MACE-MPA-0 (machine-learned potential) predicts that tantalum vanadium tungsten silicide (TaVWSi6) (I4mm) has a formation energy of -0.40 eV/atom.
RPBE gives bismuth incorporated on the tungsten sublattice in WNbSe3Te (P3m1) (substituted fraction x = 1/4) (remark: doubtful: it includes the strain energy of another functional's geometry) a substitution energy of 2.97 eV.
PBEsol gives a neutral tantalum-site vacancy (site 1 of 2) in ordered Hf0.5Ti0.5TaSi4 (Pm) (24-atom supercell, referenced to the pure elements) (remark: doubtful: it includes the strain energy of another functional's geometry) a formation energy of 1.37 eV.
vdW-DF-cx predicts that ordered PbS0.5Se0.5(110) (P4mm) (thickness t = 18.4 Å) has an electron affinity of 3.69 eV.
PBEsol gives neutral antisite silicon on the titanium sublattice in TiSiN2O (P1) (30 atoms/cell) a calculated widest gap near the Fermi level of 2.463 eV and a calculated gap between filled and empty levels of 2.463 eV.
r2SCAN gives the (110) facet of V-Mo-Ru compound V2MoRu (Fm-3m) (thickness t = 8.5 Å) a work function of 4.70 eV.
PET-OMat-S+D3(BJ) (machine-learned potential) gives Bi3SbTe6 (Pm) a volume of 33.4 Å³/atom.
PBE gives the (10-10) surface of wurtzite MgTe (P63mc) (12.0 Å film) a surface energy of 0.29 J/m2.
PBE gives bismuth incorporated on the rhenium sublattice in a sheet of molybdenum rhenium sulfide (MoReS4) (with 25% bismuth and +1.6% equibiaxial strain in the sheet plane) a density of states within about 0.4 eV of the Fermi level of 0.171 states/eV per atom.
PBEsol predicts that the (100) facet of nickel antimonide (Ni3Sb) (Pmmn) (thickness t = 6.3 Å) has a mean distance to the nearest neighbour of 2.536 Å, a distance between the film's outermost nuclei of 4.460 Å and a shortest distance between two atoms of 2.515 Å.
r2SCAN+SOC gives the (11-20) surface of ScTaC2 (R-3m) (6.3 Å film) a calculated band gap of 0.00 eV.
PBE0 gives ordered Hf0.25Zr0.25Ti0.5O2 (Cmm2) a calculated widest gap near the Fermi level of 4.675 eV and a calculated gap between filled and empty levels of 4.675 eV.
PBE+D3(BJ) gives a 2D form of beta-InSe (2-layer) a mean distance to the nearest neighbour of 2.655 Å, a height between the outermost atoms of 13.77 Å and a mean spacing of the layers of 8.392 Å.
PBEsol gives a sheet of CrOCl an ionization potential of 5.52 eV.
PBEsol gives a neutral Li interstitial in Li2ClBr (P4/mmm) (32-atom cell) a net spin moment of the cell of 1 μB and a largest spin moment on one atom of 0.884 μB.
PBEsol predicts that the (100) facet of Ir-Cu-Al compound IrCu2Al3 (Cmmm) (thickness t = 6.3 Å) has a density of states within about 0.2 eV of the Fermi level of 0.326 states/eV per atom.
PBEsol predicts that SrMgHfTiO6 (Pmmm) has a volume of 12.4 Å³/atom.
RPBE predicts that a 2D form of ordered MoS1.5Se0.5 (remark: doubtful) has an electron affinity of 4.15 eV.
MACE-MPA-0 (machine-learned potential) gives barium scandium zirconium oxide (BaSc2ZrO6) (Pmc21) a shear modulus (Hill average) of 65.30 GPa, a Young's modulus (Hill average) of 170.9 GPa, a highest zone-centre vibration of the computed cell of 654.9 cm⁻¹, a Poisson's ratio (Hill average) of 0.309, a longitudinal speed of sound in a polycrystal of 6.713 km/s and a transverse speed of sound in a polycrystal of 3.531 km/s.
PBE gives a neutral copper-site vacancy in delafossite RhCuO2 (R-3m) (28 atoms/cell) a net spin moment of the cell of 1 μB and a largest spin moment on one atom of 0.106 μB.
PBE gives a neutral sulfur-site vacancy in O3-CrKS2 (28 atoms/cell) a net spin moment of the cell of 23 μB and a largest spin moment on one atom of 3.271 μB.
PBEsol predicts that In2NAs(11-20) (P3m1) (thickness t = 5.8 Å) has a mean distance to the nearest neighbour of 2.239 Å, a distance between the film's outermost nuclei of 4.843 Å and a shortest distance between two atoms of 2.074 Å.
SevenNet-0 (machine-learned potential) predicts that a neutral C vacancy in SiC (Imm2) (under -3% of biaxial strain in the (110) plane, 32-atom cell, C-rich) has a formation energy of 2.83 eV.
PW91 predicts that the (11-20) facet of strontium silicide (SrSi2) (R-3m) (thickness t = 3.9 Å) (remark: doubtful) has a density of states within about 0.2 eV of the Fermi level of 0.294 states/eV per atom.